- Tl2Au4SbBi (space group #69): DFT-r2SCAN calculated bandgap 0.0 eV
- ordered Zn0.5Hg0.5S (space group #31), (001)-plane biaxial strain: +1.5%: mTASK calculated bandgap 1.8 eV
- LaAu2Ge2 (space group I4/mmm): DFT-HSE06 calculated bandgap 0.0 eV
- beta-WO3 (space group #60), at 12 GPa: r²SCAN-L calculated bandgap 1.9 eV [experiment: WO3 (P21/c) at ambient pressure: band gap 2.7 eV (indirect)]
- ordered MgS0.6Se0.4 (space group #8), (001)-plane biaxial strain: -1.2%: AK13 calculated bandgap 5.5 eV
- NbSn3S7Se (space group #156): DFT (LDA) calculated bandgap 0.0 eV
- AgIr7 (space group #123): rSCAN calculated bandgap 0.0 eV
- SrSnWO6 (space group P312): DFT-PBEsol calculated bandgap 2.6 eV
- Nb6PdAu (space group #200): SCAN calculated bandgap 0.0 eV
- K2BaSrI6 (space group R3): DFT-HSE06 calculated bandgap 5.1 eV
- zinc-blende CdS (space group F-43m): DFT-HSE06 calculated bandgap 2.1 eV [experiment: band gap 2.42 eV (sphalerite, 298 K)]
- WAl3 (space group #221): DFT-HSE06 calculated bandgap 0.0 eV